Within r2SCAN+rVV10, PbTa2S7 in P21/m is found to have a net magnetic moment of 0.00 μB per atom.

Pt2VGa in I4/mmm was studied in r2SCAN, where its shear modulus equals 84.7 GPa and its Young's modulus equals 224 GPa.